Simulation summary

TaF5 adsorbate on Si-terminated TaSi2(10-12) bearing 6.5 I atoms nm⁻², 1.53 nm² of surface per periodic cell by rev-vdW-DF2 (remark: the surface itself rearranges; an adsorbed state may be short-lived; the search may have missed a lower arrangement of the layer) -> longest Ta-F bond length in the adsorbate 1.91 Å